Task: estimate the ωB97M(2)//PBE0-D3(BJ) result for the gas-phase reaction Sn(hmds)2 + NH3 → Sn(NH2)(hmds) + SiMe3(NHSiMe3) (hmds: bis(trimethylsilyl)amido) (remark: not checked against measurements; the barrier from the reactants' complex may be much higher).
Answer: enthalpy of activation at 298 K (one step, relative to separated reactants) 11.6 kJ mol⁻¹

Q: What does ωB97M(2)//PBE0-D3(BJ) give for the gas-phase reaction Zn(tBu)Cl → ZnCl + tBu (remark: the same calculation in ωB97M-V missed its lab check)?
A: The bond dissociation energy at 298 K (as an enthalpy) is 266.8 kJ mol⁻¹.

Q: What does LAK on r2SCAN geometries give for an In atom (bonded to 6 O at 2.11 to 2.30 Å) (the higher in coupling of 2 such) in amorphous mixed oxide of indium, gallium and zinc in the atomic proportions 10:1:1 (sample 3, generated by quenching, no defect introduced) (remark: such values missed their lab check, which had only other elements; a learned potential made the glass)?
A: The C_Q (e²qQ/h) of ¹¹⁵In is 157 MHz.

Q: What does TASK on r2SCAN geometries give for bulk InAs (F-43m) in which Sn substitutes for 6.25% of the In (N_Sn = 1.1×10²¹ cm⁻³) (without spin-orbit coupling, r2SCAN+rVV10 cell size and shape kept as before doping, periodically spaced neutral dopants) (remark: the same calculation in HSE06 missed its lab check)?
A: The Moss–Burstein shift from rigid-band filling of the pure host to the same electron concentration is 1.528 eV, the optical effective mass of the undoped host in the rigid-band approximation at the same electron concentration is 0.272 m_0 and the unscreened plasma energy E_p for an equal density of conduction electrons in the frozen band structure of the undoped crystal is 2.37 eV.

Task: estimate the r2SCAN+rVV10 result for tetrakis(dimethylamido)hafnium adsorbed on a full inhibitor layer of acetic acid (bound by AcOH + OH* → C2H3O2* + H2O; 4.1 per nm²), less one molecule per cell, on a-MoO3 with 4.1 OH/nm² (Mo native oxide model) (cell footprint 1.46 nm²) (remark: its electronic state is in doubt; one patch of a glass that a learned potential made; the reference layer relaxed to a lower form).
Answer: shortest hafnium–oxygen distance, from the molecule to an inhibitor 2.45 Å, shortest hafnium–oxygen distance, from the molecule to the surface 2.17 Å, height of the precursor Hf atom above the topmost heavy atom of the undisturbed layer 0.5 Å and sum of the Bader net atomic charges over the adsorbed molecule 0.84 e

Task: estimate the transition-state theory on rev-vdW-DF2//r2SCAN+rVV10 result for the reaction Ru(EtCp)2 → Ru(EtCp)* + EtCp* (Ru(EtCp)2 = bis(ethylcyclopentadienyl)ruthenium) at a full inhibitor layer of butanethiol (bound by BuSH → C4H9S* + ½ H2; 5.9 per nm²), less one molecule per cell, on bare Mo(110) surface (surface cell area 1.54 nm², p = 10 Pa) (remark: not checked against measurements; from a constrained structure, not a true saddle; the inhibitors move aside, over an unknown barrier; the top may be a constrained point on the way into the layer; with estimated vibrations).
Answer: log10 of the forward rate constant from the adsorbed state (s⁻¹) at 250 °C -17.8

Q: What does r2SCAN+rVV10//rev-vdW-DF2 give for the reaction Ru(C2H5)Cp(CO)2* → Ru(cyclo[CCHCHCHCH])(C2H5)(CO)2* + H* on Ru(0001) precovered with 3.1 C2H5 per nm² (1.59 nm² of surface per periodic cell) (remark: the same calculation in rev-vdW-DF2 missed its lab check on clean surfaces' barriers)?
A: The energy barrier for the surface reaction from the adsorbed initial state is 0.55 eV, the transition-state energy referenced to the vapor-phase reactant is -2.70 eV and the change in apparent activation energy relative to the clean surface, both measured from the gas phase is 0.47 eV.

Q: What does r2SCAN on r2SCAN+rVV10 geometries give for a surface Si atom (bonded to 3 Si, and to Si of the adsorbate; 0.2 Å below the adsorbate-free surface's top heavy atom) beside the adsorbed product of the step SiMe3Cl → SiMe3* + Cl* on bare Si(100), with buckled dimers (p(2×2)) (coverage 0.85 per nm²) (remark: the product may have lower forms)?
A: The ground-state Bader charge of Si is -0.12 e and the Bader atomic charge q(Si) in the core-hole final state, hole charge counted is -1.45 e.

Task: estimate the B3LYP-D4/C-PCM result for the second transition state in the aqueous oxidation of the Si-H bond of SiH2F-H by HO2⁻ (3 further explicit waters, etchant at 1 mol/L, multistep oxidation; at this point: H-O forms, Si-H breaks, O-O breaks and H transfer).
Answer: Si–H distance to the leaving group 1.623 Å and unsigned wavenumber of the imaginary mode 695 cm-1

Q: What does transition-state theory on r2SCAN+rVV10 give for the reaction [C4H9O3P]H* + MoF6 → [C4H9O3P]MoF5* + HF at a full inhibitor layer of butylphosphonic acid (bound by BuPO3H2 → PC4H10O3* + ½ H2; 5.6 per nm²), less one molecule per cell, on bare TiN(100) surface (surface cell area 1.78 nm², p = 10 Pa) (remark: not checked against measurements; from a constrained structure, not a true saddle; the adsorbed precursor is ionized, so this holds only at about one per cell; the top may be a constrained point on the way into the layer; with estimated vibrations)?
A: The Arrhenius activation energy referenced to the adsorbed state at 400 °C is 0.07 eV, the log10 of the first-order pre-exponential factor for reaction of the adsorbed species in s⁻¹ at 400 °C is 12.2 and the log10 of the forward rate constant from the adsorbed state (s⁻¹) at 400 °C is 11.6.

Q: What does hybrid DFT (HSE06) give for wurtzite-structure GaN containing 16.7 at.% beryllium and 16.7 at.% silicon relative to total cations (cell and ions relaxed to zero stress, single Ga32Be8Si8N48 SQS cell) (remark: this method missed its lab check)?
A: The calculated band gap (counting any defect levels) is 3.6 eV.

Task: estimate the RPBE + dilute-defect thermodynamics result for Al on Zr's site paired with interstitial Zr in Zr4Al3 [P6/mmm] (lowest such form found) (remark: not checked against measurements).
Answer: effective defect formation energy E_f,eff from the local Arrhenius slope of concentration at 300 °C, stoichiometric compound 4.12 eV, effective defect formation energy E_f,eff from the local Arrhenius slope of concentration at 300 °C, off-stoichiometric with 0.2 at.% excess Al 3.31 eV and effective defect formation energy E_f,eff from the local Arrhenius slope of concentration at 300 °C, off-stoichiometric with 0.2 at.% excess Zr 4.93 eV